Calculated properties

Fr<sub>3</sub>Mg<sub>2</sub>H<sub>7</sub> (francium magnesium hydride) (I4/mmm, No. 139); r2SCAN; effective mass of holes in the a–b plane: 0.85 m_0; m<sub>h</sub>* (∥ c): 6.2 m_0
CsAuSeS2 (C2/c); r2SCAN+SOC; valence-band spin-splitting energy: 0.00 meV; spin-splitting parameter α of the valence band: 0.00 eV Å; spin splitting Δ<sub>CB</sub>: 0.00 meV; spin-splitting parameter α of the conduction band: 0.00 eV Å
EuSiN2 (I-42d); r2SCAN shifted to the HSE06 gap; E<sub>onset</sub> (direct absorption, α = 1/μm): 2.75 eV; calculated excess of the optical onset over the energy gap: 0.16 eV; E<sub>onset</sub> (direct absorption, α = 10/μm): 2.82 eV; direct absorption coefficient at 589 nm: 0.00 per μm; ideal PCE at 0.5 μm absorber thickness (direct transitions only): 7.3 %
Mn-Fe compound Mn<sub>5</sub>Fe<sub>3</sub> (Cmmm, No. 65); r2SCAN; 3d-projected local density of states at the Fermi level per eV per manganese atom: 0.38; 3d-projected local density of states at the Fermi level per eV per iron atom: 0.64
Ca3Cu2Si4 (C2/m); r2SCAN; CIELAB lightness: 70; CIELAB red-green coordinate a*: -1; CIELAB b* (+ yellow, − blue): 2; chroma (C*<sub>ab</sub>): 2
C<sub>12</sub>H<sub>20</sub>F<sub>2</sub>GeN<sub>2</sub>O<sub>2</sub> (C2/c, No. 15); r2SCAN+rVV10; m<sub>e</sub>*: 4.20 m_0
ordered In<sub>0.5</sub>Al<sub>0.5</sub>Cl<sub>2</sub> (Pnma, No. 62); r2SCAN+rVV10; avg. Bader charge (In): 0.85 e; avg. Bader charge (Al): 2.46 e; avg. Bader charge (Cl): -0.83 e
ilmenite NiTiO<sub>3</sub> (R-3, No. 148); HSE06; calculated band gap E<sub>g</sub>: 4.29 eV
Ti-Pd-Au-Al compound TiPdAuAl (F-43m, No. 216); HSE06; calculated band gap E<sub>g</sub>: 0.00 eV
Co-Ni-Ga compound Co<sub>5</sub>NiGa<sub>6</sub> (Cmmm, No. 65); r2SCAN; Ga 4p electron count per atom (filled states): 2.4; mean energy of the filled gallium 4p states measured from the Fermi level: -4.74 eV
ordered Hf<sub>2</sub>Se<sub>2.5</sub>S<sub>0.5</sub> (C2/m, No. 12); r2SCAN; ρλ along the worst axis: 288 ×10⁻¹⁶ Ω m²
Rh-Ir-In compound Rh<sub>4</sub>IrIn<sub>5</sub> (P4/mmm, No. 123); r2SCAN; Rh 4d electron count per atom (filled states): 8.5; mean energy of the filled rhodium 4d states measured from the Fermi level: -2.46 eV; Ir 5d electron count per atom (filled states): 8.2; mean energy of the filled iridium 5d states measured from the Fermi level: -2.70 eV; In 5s electron count per atom (filled states): 0.9; mean energy of the filled indium 5s states measured from the Fermi level: -7.04 eV
Sr<sub>2</sub>AgSb (strontium silver antimonide) (Fm-3m, No. 225); r2SCAN+rVV10; energy above the convex hull: 85 meV/atom; atomization energy per atom: 3.26 eV atom⁻¹; mass per unit volume: 5.49 g cm⁻³; formation energy with SOC: -0.801 eV atom⁻¹
Pt-In-Bi compound Pt<sub>3</sub>In<sub>2</sub>Bi (Cmcm, No. 63); r2SCAN; Pt–In nearest-neighbor distance: 2.74 Å; Pt–Bi nearest-neighbor distance: 2.77 Å; shortest Pt–Pt distance: 2.77 Å
Ta3Ru2 (P4/mmm); r2SCAN; optical absorption per unit volume of a small spherical particle in water between 400 and 700 nm: 10 μm²/μm³; optical absorption per unit volume of a small spherical particle in water between 700 and 1350 nm: 4.5 μm²/μm³
Sr<sub>2</sub>PbTiO<sub>6</sub> (strontium lead titanium oxide) (P2<sub>1</sub>/c, No. 14); r2SCAN; m<sub>e</sub>*: 0.50 m_0